Simulation summary

AlBr2Cl on Al-terminated Al3Ta(110) was studied in rev-vdW-DF2 (remark: this method missed its lab check on binding energies), where its harmonic-oscillator adsorption free energy at 10 Pa, 200 °C equals -1.07 eV, its harmonic-oscillator adsorption free energy at 10 Pa, 300 °C equals -0.80 eV and its harmonic-oscillator adsorption free energy at 10 Pa, 400 °C equals -0.54 eV. CH3NH2 adsorbed on C54-TiSi2(111) with Si termination was studied in r²SCAN+rVV10//rev-vdW-DF2 (remark: the same calculation in rev-vdW-DF2 missed its lab check on binding energies), where its harmonic-oscillator adsorption free energy at 10 Pa, 200 °C equals 0.36 eV, its harmonic-oscillator adsorption free energy at 10 Pa, 300 °C equals 0.61 eV and its harmonic-oscillator adsorption free energy at 10 Pa, 400 °C equals 0.86 eV. Within rev-vdW-DF2, AlH2Br/Al3Sc(111) with mixed Al/Sc termination (remark: this method missed its lab check on binding energies; some starts fell apart, so it may be short-lived) is found to have a harmonic-oscillator adsorption free energy at 10 Pa, 200 °C of -0.49 eV, a harmonic-oscillator adsorption free energy at 10 Pa, 300 °C of -0.24 eV and a harmonic-oscillator adsorption free energy at 10 Pa, 400 °C of 0.01 eV. Ir(CH2CHCHCH2)Cp adsorbed on Ir(111) was studied in r²SCAN+rVV10//rev-vdW-DF2 (remark: the same calculation in rev-vdW-DF2 missed its lab check on binding energies), where its harmonic-oscillator adsorption free energy at 10 Pa, 200 °C equals 0.03 eV, its harmonic-oscillator adsorption free energy at 10 Pa, 300 °C equals 0.31 eV and its harmonic-oscillator adsorption free energy at 10 Pa, 400 °C equals 0.60 eV. CH3C(CH2)OH/NiSi(111) with mixed Ni/Si termination was studied in r²SCAN+rVV10//rev-vdW-DF2 (remark: the same calculation in rev-vdW-DF2 missed its lab check on binding energies), where its harmonic-oscillator adsorption free energy at 10 Pa, 200 °C equals -0.67 eV, its harmonic-oscillator adsorption free energy at 10 Pa, 300 °C equals -0.37 eV and its harmonic-oscillator adsorption free energy at 10 Pa, 400 °C equals -0.08 eV. Within RPBE//rev-vdW-DF2, WI4 on Si-terminated tetragonal WSi2(112) (remark: the same calculation in rev-vdW-DF2 missed its lab check on binding energies; the surface itself rearranges; some starts fell apart, so it may be short-lived) is found to have a harmonic-oscillator adsorption free energy at 10 Pa, 200 °C of -0.48 eV, a harmonic-oscillator adsorption free energy at 10 Pa, 300 °C of -0.19 eV and a harmonic-oscillator adsorption free energy at 10 Pa, 400 °C of 0.10 eV. AlH3(ads) on Al-terminated CuAl2(001), θ phase was studied in optB88-vdW//rev-vdW-DF2 (remark: the same calculation in rev-vdW-DF2 missed its lab check on binding energies), where its harmonic-oscillator adsorption free energy at 10 Pa, 200 °C equals -0.65 eV, its harmonic-oscillator adsorption free energy at 10 Pa, 300 °C equals -0.39 eV and its harmonic-oscillator adsorption free energy at 10 Pa, 400 °C equals -0.13 eV. Si3H8 bound to the silicon-terminated (10-11) face of hexagonal-phase MoSi2 was studied in optB88-vdW//rev-vdW-DF2 (remark: the same calculation in rev-vdW-DF2 missed its lab check on binding energies), where its harmonic-oscillator adsorption free energy at 10 Pa, 200 °C equals 0.58 eV, its harmonic-oscillator adsorption free energy at 10 Pa, 300 °C equals 0.82 eV and its harmonic-oscillator adsorption free energy at 10 Pa, 400 °C equals 1.06 eV.